| formula | system | theory | result |
|---|---|---|---|
| F_ad on the (111) face of Ir | F coverage 10.3 atoms/nm² (6 per cell), most weakly bound adatom at its most stable site, the rest staying adsorbed | rev-vdW-DF2 | vertical position of F above the clean surface's outermost atoms 1.94 Å; minimum F–Ir interatomic distance 1.92 Å; d(F–F) to the nearest other atom of the adlayer 2.73 Å; Bader charge of the fluorine atom -0.44 e |
| transition state for inward diffusion of F at CoAl(110) with mixed Al/Co termination | θ_F = 1.5 atoms/nm², between the lowest surface minimum and the lowest subsurface minimum at depth ≤ 2.15 Å | rev-vdW-DF2 | vertical position of F above the clean surface's outermost atoms -1.09 Å; minimum F–Al interatomic distance 1.89 Å; minimum F–Co interatomic distance 2.04 Å; Bader charge of the fluorine atom -0.96 e |